First-principles data

r²SCAN predicts that the ordered Mg0.8Hg0.2(231) surface (space group No. 87) has a surface energy of 0.66 J/m2.
r²SCAN+rVV10 gives the Bi2MgSn(100) surface (space group No. 122) a surface energy of 0.53 J/m2.